## trigonal TiSn₃NbS₁₀ (space group P3m1), neutral S vacancy (site 7 of 10), supercell size: 45 atoms
rVV10 results
density of states within about 0.4 eV of the Fermi energy: 0.254 states/eV per atom

## tetragonal Sc₅SbTe₄ (001) surface (space group I4/m), slab thickness = 8.7 Å
PBEsol results
surface energy σ: 0.46 J m⁻²

## Cu3Au-type PtCu₃, Mo-for-Cu substitution, substituted fraction x = 1/24
r2SCAN+rVV10 results
density of states within about 0.4 eV of the Fermi energy: 0.377 states/eV per atom

## Ta2Pd18In3Ga (space group I4/mmm)
MACE-MPA-0 (machine-learned potential) results
ΔEf: -0.49 eV atom⁻¹

## Sn2Si4C3Ge3 (space group P1)
r2SCAN+SOC results
density of states within about 0.4 eV of the Fermi energy: 0.178 states/eV per atom

## cubic YRhPdIn (space group F-43m)
HISS results
density of states within about 0.2 eV of the Fermi energy: 0.531 states/eV per atom
avg. Fermi velocity vF: 6.223 10⁵ m/s

## rhombohedral CdCN₂ (space group R-3m), Ir-for-Cd substitution, substituted fraction x = 1/8
PBEsol+U results
remark: doubtful
total magnetization of the cell: 0.015 μ_B
max. atomic spin moment ms: 0.005 μ_B

## monoclinic La₆NO₅ (010) surface (space group C2/m), slab thickness = 5.4 Å
r2SCAN results
mean nearest-neighbour (NN) spacing: 2.483 Å
height difference between the highest and lowest nuclei in the film: 3.552 Å
separation of the closest pair of atoms: 2.436 Å

## tetragonal Fe₆Co₂PtNi (space group P4mm)
HSE06 results
density of states within about 0.4 eV of the Fermi energy: 0.285 states/eV per atom
spin polarization near the Fermi level: -24.77 %
max. atomic spin moment ms: 3.503 μ_B

## hexagonal VNi₆Ge₆ (10-11) surface (space group P6/mmm), slab thickness = 7.5 Å
r2SCAN results
net spin moment: 0.36 μB/atom

## orthorhombic TaNbMnB₄ (010) surface (space group Imm2), slab thickness = 4.8 Å
HSE06 results
density of states within about 0.2 eV of the Fermi energy: 0.241 states/eV per atom
spin polarization near the Fermi level: -16.06 %
max. atomic spin moment ms: 3.719 μ_B

## NaBrF2 (space group P63/mmc), I substituting for Br, 1 in 8
MACE-MPA-0 (machine-learned potential) results
substitution energy: -0.30 eV